Computed values

Fd-3m Lu2Sn2O7(110) on Pm-3m CsAu(110) by r2SCAN+rVV10 with HSE06 band edges => valence band offset of Lu₂Sn₂O₇ with respect to CsAu -2.75 eV, conduction band offset of Lu₂Sn₂O₇ with respect to CsAu 0.629 eV
cubic CsPbBr₃(100)/trigonal PtS₂(0001) interface by r2SCAN+rVV10 with HSE06 band edges => valence band offset of CsPbBr₃ with respect to PtS₂ 1.05 eV, conduction band offset of CsPbBr₃ with respect to PtS₂ 0.868 eV
tetragonal CaO₂(001)/rhombohedral MgAl₂Se₄(0001) interface by r2SCAN+rVV10 with HSE06 band edges => valence band offset of CaO₂ with respect to MgAl₂Se₄ -1.15 eV, conduction band offset of CaO₂ with respect to MgAl₂Se₄ 2.00 eV
R-3 CrBr3(0001) on Fd-3m Si(110) by r2SCAN+rVV10 with HSE06 band edges => valence band offset of CrBr₃ with respect to Si -1.89 eV, conduction band offset of CrBr₃ with respect to Si -0.00423 eV
P4/nmm SrHBr(001) on Fm-3m MgO(100) by r2SCAN+rVV10 with HSE06 band edges => valence band offset of SrHBr with respect to MgO -0.874 eV, conduction band offset of SrHBr with respect to MgO -2.79 eV
Immm LiC(101) on F-43m CdTe(110) by r2SCAN+rVV10 with HSE06 band edges => valence band offset of LiC with respect to CdTe -2.46 eV, conduction band offset of LiC with respect to CdTe 0.888 eV
cubic SrF₂(111)/tetragonal BaTe₂(112) interface, fit 2 by r2SCAN+rVV10 with HSE06 band edges => valence band offset of SrF₂ with respect to BaTe₂ -6.08 eV, conduction band offset of SrF₂ with respect to BaTe₂ 1.91 eV
monoclinic ScAl₃N₄(010) [wurtzite (11-20)]/orthorhombic SiSe₂(100) interface by r2SCAN+rVV10 with HSE06 band edges => valence band offset of ScAl₃N₄ with respect to SiSe₂ 0.354 eV, conduction band offset of ScAl₃N₄ with respect to SiSe₂ 2.74 eV
zinc-blende AlSb(110)/half-Heusler ZrCoBi(110) interface by r2SCAN+rVV10 with HSE06 band edges => valence band offset of AlSb with respect to ZrCoBi -0.357 eV, conduction band offset of AlSb with respect to ZrCoBi -0.0985 eV
cubic PbSe(110)/cubic GaSb(110) interface by r2SCAN+rVV10 with HSE06 band edges => valence band offset of PbSe with respect to GaSb -0.621 eV, conduction band offset of PbSe with respect to GaSb -0.925 eV
Cmcm CsCuO(010) on P63/mmc MoSe2(0001), fit 2 by r2SCAN+rVV10 with HSE06 band edges => valence band offset of CsCuO with respect to MoSe₂ 0.712 eV, conduction band offset of CsCuO with respect to MoSe₂ 1.50 eV
C2/m Al2O3(100) on P63/mmc CuAlO2(10-10) by r2SCAN+rVV10 with HSE06 band edges => valence band offset of Al₂O₃ with respect to CuAlO₂ -1.78 eV, conduction band offset of Al₂O₃ with respect to CuAlO₂ 1.35 eV
wurtzite-derived Mg₂PN₃(100)/orthorhombic PbZrO₃(011) interface by r2SCAN+rVV10 with HSE06 band edges => valence band offset of Mg₂PN₃ with respect to PbZrO₃ 0.327 eV, conduction band offset of Mg₂PN₃ with respect to PbZrO₃ 1.94 eV
F-43m InAs(100) on Fd-3m Ge(100) by r2SCAN+rVV10 with HSE06 band edges => valence band offset of InAs with respect to Ge -0.912 eV, conduction band offset of InAs with respect to Ge -1.29 eV; vs lab value: the interface of Ge with InAs: valence band offset = 0.33 eV (Ge's edge is the higher, (110) face, amorphous Ge on InAs(110), photoemission)
thortveitite-type In₂Si₂O₇(010)/tetragonal BaSe₃(100) interface by r2SCAN+rVV10 with HSE06 band edges => valence band offset of In₂Si₂O₇ with respect to BaSe₃ -2.96 eV, conduction band offset of In₂Si₂O₇ with respect to BaSe₃ -0.0342 eV
tetragonal Sr₂TiO₄(001)/tetragonal SnO₂(100) interface by r2SCAN+rVV10 with HSE06 band edges => valence band offset of Sr₂TiO₄ with respect to SnO₂ 2.03 eV, conduction band offset of Sr₂TiO₄ with respect to SnO₂ 2.71 eV